Simulation summary

trigonal MgCdZn4Te6 (magnesium cadmium zinc telluride) in P3m1 was studied in TASK, where its mean electron effective mass equals 0.17 electron masses.
half-Heusler TaCoSn in F-43m was studied in DFT (PBEsol), where its mean electron effective mass equals 1.20 electron masses.
RaAuTeF in P4/nmm was studied in hybrid DFT (HSE06), where its mean electron effective mass equals 0.32 electron masses.
rhombohedral AuBrCa2O2 in R-3m was studied in DFT (PBEsol), where its mean electron effective mass equals 0.54 electron masses.
Within DFT (PBEsol), triclinic Cd2PbS2Se in P1 is found to have a mean electron effective mass of 0.23 electron masses.
Within WC, tetragonal KSrSb (potassium strontium antimonide) in P4/nmm is found to have a mean electron effective mass of 0.21 electron masses.
tetragonal KCsMg2As2 (potassium cesium magnesium arsenide) in P4mm was studied in DFT (PBEsol), where its mean electron effective mass equals 0.14 electron masses.
Within GLLB-SC, tetragonal As2Ga4NSb in I-42m is found to have a mean electron effective mass of 0.05 electron masses.
Within DFT (r2SCAN), BeHgZn3S5 in R3m is found to have a mean electron effective mass of 0.23 electron masses.
CaPb2Te3 in Immm was studied in DFT (PBEsol), where its mean electron effective mass equals 0.15 electron masses.
K2Ca2PAs in P4mm was studied in rMS-RPBEl, where its mean electron effective mass equals 0.28 electron masses.
Within rev-vdW-DF2, monoclinic BrCaPS2 in C2/m is found to have a mean electron effective mass of 0.39 electron masses.
monoclinic Sr2MgZr3N6 (strontium magnesium zirconium nitride) in C2/m was studied in DFT-LDA (remark: doubtful), where its mean electron effective mass equals 0.28 electron masses.
tetragonal ordered Mg0.2Zn0.8S in I-4m2 was studied in SCAN, where its mean electron effective mass equals 0.21 electron masses.
Within DFT (r2SCAN), rhombohedral Cd2Pb3SeTe4 in R-3m is found to have a mean electron effective mass of 0.16 electron masses.
Within revTPSS, rhombohedral Ba2SrV2O8 (barium strontium vanadium oxide) in R-3m is found to have a mean electron effective mass of 1.97 electron masses.